When aqueous [MnBr(H2O)5]⁺ (octahedral, sextet) is calculated with B3LYP-D4/C-PCM with 12 explicit outer waters, the mean bond length from Mn to Br is 2.692 Å, the mean bond length from Mn to water is 2.236 Å, the number of hydrogen bonds donated to the outer waters is 9 and the number of hydrogen bonds accepted from the outer waters is 4.